Calculated properties

| compound | symmetry | theory | result |
|---|---|---|---|
| C3H10Cl2N2O4 | P-1 | r²SCAN+rVV10 shifted to the HSE06 gap | onset of direct absorption at 1 per μm 7.81 eV; calculated onset above band gap 0.26 eV; onset of direct absorption at 10 per μm 9.00 eV; direct absorption at 589 nm 0.00 per μm; efficiency of an ideal solar cell 0.5 μm thick by direct absorption 0.0 % |
| CrLiRb2O4 | Fddd | r²SCAN+U | mean Bader basin volume (Rb) 26.9 Å³; mean Bader basin volume (Li) 2.8 Å³; mean Bader basin volume (Cr) 7.8 Å³; mean Bader basin volume (O) 19.1 Å³ |
| mawsonite SnFe2Cu6S8 | - | r²SCAN | electron mass (in the ab plane) 2.8 m_e; electron mass (along c) 10 m_e |
| PdPtSi2 | P21/m | r²SCAN | interband ε2 (3 eV) 15; interband ε2 (5 eV) 10 |
| Sn2Al2PdIrY3 | Amm2 | r²SCAN | unscreened plasma energy of free electrons 3.06 eV; least unscreened plasma energy over polarisations 2.74 eV; lowest plasmon 14.33 eV; sunlight absorbed by an opaque piece 50 %; daylight through a 10 nm film 26 %; width of hyperbolic range 0.00 eV |
| WVSi4 | C2/m | r²SCAN | volume 13 Å³/atom |
| Pd4MnMg2Sb | R-3m | r²SCAN | volume 16 Å³/atom |
| In6Ag6Sr | Immm | r²SCAN | calculated band gap 0.0 eV |
| AlTa4C2 | Cmcm | r²SCAN | mean Bader basin volume (Ta) 14.9 Å³; mean Bader basin volume (Al) 13.6 Å³; mean Bader basin volume (C) 11.6 Å³ |
| C11H11F3O4 | C2 | r²SCAN+rVV10 | energy above hull 300 meV/atom; cohesive energy 4.81 eV/atom; density 1.75 g/cm³ |
| Sc3I7Cl | Cm | r²SCAN+rVV10 | volume 35 Å³/atom |
| Ba(NH3)2(BH4)2 | Pnc2 | HSE06 | calculated least direct gap 6.96 eV; calculated band gap with spin-orbit coupling 6.95 eV |